Calculated properties

We ran DD-PBE0 on HSE06 geometries on a native nitrogen interstitial in beta-silicon nitride (charge -2, spin 1/2, about C1 symmetry, nucleus: Si with 5 N at 1.76 to 1.86 Å, 1.76 Å from the atom with the most spin) (remark: this charge is never the stable one) and found that its net unpaired spin inside the atomic Voronoi polyhedron is -0.009 electrons. We ran r2SCAN+rVV10 on vacancy-compensated La-doped ZrO2 (monoclinic, P21/c) with 6.25% La on cation sites and 1.56% vacancies on O sites (coherent with the (111) plane of the polar phase at -3% biaxial strain, in its own most stable orientation, one SQS supercell (Zr30La2O63)) (remark: not checked against measurements) and found that its shortest edge length of the pseudo-cubic unit cell is 5.137 Å, its intermediate pseudocubic lattice parameter is 5.143 Å and its longest cell edge in the pseudocubic setting is 5.282 Å. We ran harmonic transition-state theory on RPBE//rev-vdW-DF2 on the reaction Rh(EtCp)(chd)* → Rh(cyclo[CH2CHCHCHCHCH])(EtCp)* + H* on Rh(211) (chd: 1,3-cyclohexadiene) (remark: further bonds break past the saddle) and found that its log10 of the forward rate constant in s⁻¹ at 200 °C is 8.0, its log10 of the forward rate constant in s⁻¹ at 300 °C is 8.9, its log10 of the forward rate constant in s⁻¹ at 400 °C is 9.6 and its log₁₀ of the surface reaction probability per collision from the gas phase at 300 °C is -5.2. When an arsenic-for-aluminum substitution in wurtzite aluminum nitride (charge -3, spin 1/2, about C1 symmetry, nucleus: Al with 4 N at 1.87 to 1.95 Å and 1 As at 2.52 Å, 2.52 Å from the atom with the most spin) is calculated with HSE (remark: this charge is never the stable one; the isotropic part lacks core polarization), the ²⁷Al principal hyperfine constant Aii (smallest in magnitude) is 17.0 MHz, the aluminum-27 A-tensor principal value ranked second by magnitude is 17.3 MHz and the principal ²⁷Al hyperfine coupling of largest magnitude is 43.5 MHz. We ran transition-state theory on r2SCAN+rVV10 on one Ne atom in phosphosilicate glass (PSG) with P:Si = 1:8 (Si32P4O74 model) (at the bottleneck of one simulation cell, within a ring of 9 Si, 1 P and 10 O, centered 2.15 Å from the nearest atom of the unperturbed glass, shortest contact Ne···O 2.46 Å) (remark: not checked against measurements; the glass is a bond-switching model; uncertain by an order of magnitude or more; a real film may be far more permeable) and found that its cell-specific log10 permeability (mol/(m s Pa), dilute gas, T = 25 °C) is -18.4, its cell-specific log10 permeability (mol/(m s Pa), dilute gas, T = 200 °C) is -16.6, its cell-specific log10 permeability (mol/(m s Pa), dilute gas, T = 400 °C) is -15.7 and its cell-specific log10 permeability (mol/(m s Pa), dilute gas, T = 900 °C) is -14.8. We ran transition-state theory on rev-vdW-DF2//r2SCAN+rVV10 on the reaction MoO2(acac)2 → C10H13MoO6* + H* (by C-H scission; MoO2(acac)2 = bis(acetylacetonato)dioxomolybdenum) at a full inhibitor layer of (dimethylamino)trimethylsilane (bound by SiMe3(NMe2) → SiC5H14N* + ½ H2; 2.0 per nm²), less one molecule per cell, on bare Mo(110) (1.54 nm² cell, gas at 10 Pa) (remark: not checked against measurements; its electronic state is in doubt; with estimated vibrations) and found that its log10(r_net / s⁻¹) per site at 150 °C, competing reactions neglected is 4.2, its log10(r_net / s⁻¹) per site at 250 °C, competing reactions neglected is 4.1 and its log10(r_net / s⁻¹) per site at 350 °C, competing reactions neglected is 4.1. We ran r2SCAN on an unrelaxed geometry taken from a crystal on gaseous Fe2(C4H14NSi2)4 (C4H14NSi2 has SMILES C[SiH](C)[N-][SiH](C)C) (from the crystal with space group P-1, 1 formula unit per primitive cell) (remark: the crystal's bond lengths may be wrong, to judge by measurements) and found that its energy of the S = 4 state relative to the broken-symmetry S = 0 state is 39.0 kJ/mol, its energy of the S = 3 state relative to the broken-symmetry S = 0 state is 108 kJ/mol, its energy of the S = 2 state relative to the broken-symmetry S = 0 state is 148 kJ/mol, its energy of the S = 1 state relative to the broken-symmetry S = 0 state is 249 kJ/mol, its energy of the S = 5 state relative to the broken-symmetry S = 0 state is 411 kJ/mol and its energy of the S = 0 state relative to the broken-symmetry S = 0 state is 474 kJ/mol. When the reaction Cu(dmap)2(g) + 4 [AlH(CH3)2]2(g) → CuAl2(s) + 2 Al(dmap)(CH3)2(g) + 4 Al(CH3)3(g) + 4 H2(g) (dmap: 1-dimethylamino-2-propoxide) is calculated with ωB97M(2) with measured sublimation enthalpies and rev-vdW-DF2's formation energy of the solid (remark: the same calculation in ωB97M-V missed its lab check), the enthalpy change of the reaction at 298 K is -2.74 eV. We ran r²SCAN on O vacancy with 2 added F atoms near the amorphous Al2O3/amorphous In3GaZn2O8 interface (6.7 Å from interface 2 on the amorphous In3GaZn2O8 side) (remark: one site in one model; the defect moves or rebonds away from this site; a lower structure may be missing; not checked against measurements) and found that its total detachment energy of 2 F to free atoms, Fermi level at the valence band edge of amorphous In3GaZn2O8 is 5.06 eV, its Eb relative to 2 free F atoms (positive if bound), EF at midgap of a-In3GaZn2O8 is 6.24 eV and its binding energy of 2 F relative to free atoms (positive = bound), with the Fermi level at the conduction band minimum of amorphous In3GaZn2O8 is 7.42 eV. We ran r2SCAN+rVV10 on SiMe3(NMe2) adsorbed on hydroxylated α-Al2O3(0001), with 15.3 bridging OH per nm² (intact molecule, surface coverage 0.73 nm^-2) and found that its shortest H-bond distance r(H···N), surface O-H donor is 2.03 Å, its largest change in d(Si–N) from the free to the adsorbed molecule is 0.022 Å, its largest change in d(Si–C) from the free to the adsorbed molecule is -0.010 Å and its largest change in d(C–N) from the free to the adsorbed molecule is 0.010 Å. We ran r²SCAN on Ni-doped Σ7 (321)[-111] symmetric tilt grain boundary in bcc W (replacing tungsten 2.1 Å from the grain-boundary plane, one solute atom for every 0.94 nm²) (remark: this method missed its lab check) and found that its segregation energy ΔE_seg from a bulk W substitutional site (negative if bound) is -0.58 eV. We ran r²SCAN on NiSi (Pnma) (MnP-type structure, axes b < a < c, in biaxial tension in (001), equal strains in the plane, free along its normal) and found that its separation r(Ni–Ni) of the neighboring atoms pulled apart most when biaxially strained by 13% is 2.996 Å and its separation r(Ni–Ni) of the neighboring atoms pulled apart most when biaxially strained by 14% is 3.032 Å. When a gain peak (mostly the bend of CH bonded to two C; the 3rd highest in wavenumber of 3 such) in the infrared difference spectrum (after less before, reacting groups only, field normal to the surface, 20 cm-1 line width) of the step OH* + aniline → NHPh* + H2O on hydroxylated monoclinic HfO2(-111), with 2.3 terminal OH and 2.3 bridging OH per nm² (1.3 nm² cell) is calculated with r2SCAN+rVV10 (remark: not checked against measurements; the product may have lower forms), the infrared intensity per cell of a single line as high as the gain peak is 5.6 km/mol. We ran r2SCAN-D4//ωB97X-D3(BJ) on the gas-phase dissociative ionization e⁻ + IrMeCl → IrMe⁺ + Cl + 2 e⁻ (remark: not checked against measurements; a ground state's spin is unsure) and found that its thermochemical threshold at 0 K is 11.76 eV. When La in place of Hf paired with a vacancy of O at the 180° domain wall on (010) in polar orthorhombic (Pca21) HfO2 (with the tetragonal pattern reversed and the polar layers in register, which is locally Pbca, charge +1, defect at (0, 0, 0) and (0.25, -0.25, 0.25) of the non-polar parent's cell, 3-fold O site, one defect per 53 Å² of wall) is calculated with r2SCAN+rVV10 (remark: not checked against measurements; the defect's form is only metastable; uncorrected for its images' field, which can attract the wall), the magnitude of ΔE between the domains on either side of the wall is 0.314 eV. We ran r²SCAN on an O atom (bonded to 2 In and 1 Ga; to 2 In, 1 Ga and 1 Zn without the defect; 2.78 Å from the defect) at an O vacancy holding one H (charge -1; as H on metal; the missing O was bonded to 1 In, 1 Ga and 1 Zn; nearest metals In at 1.7 Å, Ga at 1.8 Å, Zn at 2.1 Å, Zn at 2.8 Å and Ga at 3.1 Å) in amorphous InGaZnO4 (cooled at 3 K/ps) (remark: not checked against measurements; a learned potential made the glass; metals trap two of the electrons, and in HSE06 such forms are almost never as stable as charge +1; without the cell's charged background, about 0.2 eV higher per unit of positive charge; with the core hole its sign may differ) and found that its initial-state oxygen 1s core-electron binding energy minus its mean value in the film without defects is -0.32 eV and its initial-state oxygen 1s core-electron binding energy minus that of the same atom without the defect is -0.24 eV. When anatase TiO2 with 2 Al for Ti and 1 O vacancy in 12 formula units (one quasi-random cell, stress-free, space group P1) is calculated with r2SCAN+rVV10 (remark: not checked against measurements), the calculated VBM–CBM gap is 3.07 eV. We ran scalar-relativistic Hartree-Fock on a free pair of neutral bromine and antimony atoms (energies in the center-of-mass system, collision at zero impact parameter, lowest state found) (remark: not checked against measurements) and found that its internuclear separation at closest approach for E = 1000 eV is 0.678 Å and its internuclear separation at closest approach for E = 3000 eV is 0.4769 Å. We ran GGA-PBEsol on C40 vanadium disilicide (r²SCAN geometry) and found that its ρλ along the a axis at constant λ is 17.2 ×10⁻¹⁶ Ω m², its ρλ along the c axis at constant λ is 15.4 ×10⁻¹⁶ Ω m² and its ratio λ/⟨σ⟩ of mean free path to direction-averaged conductivity (constant λ) is 16.6 ×10⁻¹⁶ Ω m². When thermal ALD of Al3Sc on Al/Sc-terminated Al3Sc(111) from Sc(acac)3, then Al(CH3)2Cl, then H2 (doses: 10 Pa for 2 s then 100 Pa for 10 s then 100 Pa for 10 s, with 5 s purges, acac: acetylacetonate) is calculated with a mean-field microkinetic model on rev-vdW-DF2 (worse than guessing on published processes) (remark: this model missed its lab check; the model has no sink for the precursor's carbon, so any that stays limits growth; saturation is unsure, as dense layers rebuild the surface; no growth of Al3Sc, with solid C favoured; that may be false, as this functional puts deposition too far uphill; the co-reactant alone keeps depositing its own metal; not yet steady), the net growth per cycle of aluminum at a deposition temperature of 300 °C is 0.029 atoms/nm² and the net growth per cycle of scandium at a deposition temperature of 300 °C is 0.0098 atoms/nm². When an O atom (neighbours Zn at 1.88 Å (which has 4 O), Zn at 1.88 Å (3 O), Zn at 1.88 Å (4 O); 3.33 Å from the defect) at an O vacancy (charge +1; the missing O was bonded to 1 Ga and 3 Zn; nearest metals Zn at 1.6 Å, Zn at 1.7 Å, Zn at 2.4 Å, Ga at 3.1 Å and Ga at 3.3 Å) in amorphous Ga-Zn-O with Ga:Zn = 1:1 is calculated with HSE06 on r2SCAN geometries (remark: a learned potential made the glass; this form is never the stable one in HSE06), the s-orbital spin population in the atom's PAW sphere is 0.005 electrons and the on-site p spin magnetisation within the PAW radius is 0.043 electrons. When a neutral Mg atom on Ga's site in hydrogen-covered GaN(0001) (H coverage of 3/4 monolayer, surface supercell of 1.05 nm²) is calculated with HSE06-D3(BJ)//r2SCAN+rVV10 (remark: r2SCAN+rVV10 missed its lab check; the polar slab has an unscreened field), the segregation energy from the fifth atomic layer to the top atomic layer (a threefold site) (negative if favourable) is -0.29 eV and the energy of segregation to atomic layer 3 from atomic layer 5 (negative values favor segregation) is 0.07 eV. We ran ωB97M-V/SMD//B3LYP-D4 with 12 explicit outer waters on [VO(C6H7O7)(OH)(H2O)]⁺(aq) (octahedral, singlet, ligand bound by 1 alcohol O and 2 carboxyl O, protonated at carboxyl O ×3; ligand, in any protonation state: citrate) and found that its total charge on the outer waters from IAO population analysis is 0.55 e. When a single hydrogen atom adsorbed on a suspended GaTe monolayer is calculated with HSE (remark: the same atoms are lower as another defect; such sites, shapes and spins missed their lab check), the net spin polarization N_↑ − N_↓ in the +1 charge state is 0.0 Bohr magnetons, the distance from H to the nearest Te atom, charge state q = +1 is 1.66 Å, the out-of-plane height of H above the monolayer's outer atomic plane in the +1 charge state is 1.21 Å, the Bader (QTAIM) charge of the H atom, q = +1 is -0.15 e, the net spin polarization N_↑ − N_↓ in the 0 charge state is 1 Bohr magnetons and the distance from H to the nearest Te atom, charge state q = 0 is 1.74 Å.